Calculated properties

| Compound | Symmetry | Case | Method | Remark | Result |
|---|---|---|---|---|---|
| Hf2ZrTaSe8 | Pm | two-dimensional (2D) nanosheet, 1-layer slab | r2SCAN+D3(BJ) | - | calculated band gap 0.00 eV |
| SrIn2P2 | R-3m | Sn substituting for P, 1 in 14 | HSE06 | - | calculated widest gap near the Fermi level 0.334 eV; calculated gap between filled and empty levels 0.000 eV |
| Ba3InS4Cl | I4/mcm | neutral Li interstitial, 36-atom cell | EV93 | - | net spin moment of the cell 0.999 μB; largest spin moment on one atom 0.213 μB |
| (100)-oriented Cu8Ge surface | I4/mmm | 11.4 Å slab | LDA | doubtful | density of states within about 0.2 eV of the Fermi level 0.292 states/eV per atom |
| CdSbO2Cl | P21/m | (010) surface, 8.0 Å film | LDA | doubtful: it includes the strain energy of another functional's geometry | surface energy 0.72 J/m² |
| MgCdZn2O4 | I-42m | neutral Mg vacancy, 32-atom cell | r2SCAN | - | net spin moment of the cell 2 μB; largest spin moment on one atom 0.360 μB |
| LuB2C | Pbam | Ge dopant on a C site, 1/8 substitution | r2SCAN+SOC | doubtful: it includes the strain energy of another functional's geometry | substitution energy 3.90 eV |
| Ti2Nb4Ni9 | Cm | - | r2SCAN+rVV10 | - | energy of formation -0.17 eV per atom |
| RaI3Br | P1 | - | r2SCAN | - | mean distance from Br to its nearest neighbour 3.053 Å |
| Hf4Zr3TiO4 | Cm | - | MACE-MPA-0 (machine-learned potential) | - | shear modulus (Hill average) 67.20 GPa; Young's modulus (Hill average) 178.4 GPa; highest zone-centre vibration of the computed cell 368.2 cm⁻¹; energy of mixing from HfTiO and HfZrO in the P2/m structure 9.670 meV/atom; Poisson's ratio (Hill average) 0.327; longitudinal speed of sound in a polycrystal 5.143 km/s |
| Ti2Nb6GaB7 | Fmm2 | intermediate pair configuration | r2SCAN | - | lattice constant a 6.675 Å; lattice constant b 12.78 Å; lattice constant c 17.74 Å; shortest distance between the two Ga atoms 3.020 Å |
| (110)-oriented WO2 surface | Fm-3m | 6.9 Å slab | r2SCAN+rVV10 | - | density of states within about 0.2 eV of the Fermi level 0.648 states/eV per atom |
| tetragonal SiS2 | I-42d | Li dopant on a Si site, 1/8 substitution | r2SCAN0 | - | calculated gap between filled and empty levels 2.745 eV; net spin moment of the cell 1 μB; largest spin moment on one atom 0.353 μB |
| RbMnO4 | Pnma | (001) surface, 7.6 Å film | HSE06 | - | mean distance to the nearest neighbour 1.812 Å; distance between the film's outermost nuclei 6.894 Å; shortest distance between two atoms 1.565 Å |
| Fe3Pt4Ni2 | C2/m | - | EAM (force field) | - | bulk modulus 182 GPa |
| (110)-oriented CoCu3Al4 surface | P4/mmm | 4.1 Å slab | r2SCAN | - | density of states within about 0.2 eV of the Fermi level 0.272 states/eV per atom; largest spin moment on one atom 1.339 μB |
| β-Y2Si2O7 | - | Cd dopant on a Si site, 1/6 substitution | HSE06 | - | calculated widest gap near the Fermi level 3.285 eV; calculated gap between filled and empty levels 2.134 eV; net spin moment of the cell 2 μB; largest spin moment on one atom 0.839 μB |
| Cs2CuAuCl6 | I4/mmm | O substituting for Cl (next to 1 Au), 1 in 18 | r2SCAN | - | mean distance from the doped site to its nearest neighbour 1.834 Å; change in volume per atom 1.005 % |
| infinite-layer SrCuO2 | P4/mmm | H substituting for O, 1 in 16 | r2SCAN | - | density of states within about 0.4 eV of the Fermi level 0.173 states/eV per atom |
| MgCu5 | P6/mmm | neutral Mg vacancy, simulation box of 36 atoms | r2SCAN+rVV10 | - | density of states within about 0.4 eV of the Fermi level 0.315 states/eV per atom |
| Pt2AuSn6 | P-31m | - | r2SCAN | - | lattice constant a 6.731 Å; lattice constant c 5.746 Å; density 9.569 g/cm³; mean distance to the nearest neighbour 2.686 Å; shortest distance between two atoms 2.671 Å |
| Pd13Au3 | Amm2 | - | PBEsol | - | density of states within about 0.4 eV of the Fermi level 1.529 states/eV per atom |
| K2MgCoH6 | P-3 | neutral K interstitial, 30-atom cell, from the pure elements | rev-vdW-DF2 | doubtful: it includes the strain energy of another functional's geometry | defect formation energy 1.77 eV |
| Pd3In | Pm-3m | Be dopant on a Pd site, 1/24 substitution | r2SCAN | - | mean distance from the doped site to its 12 nearest neighbours 2.753 Å; change in volume per atom -0.868 % |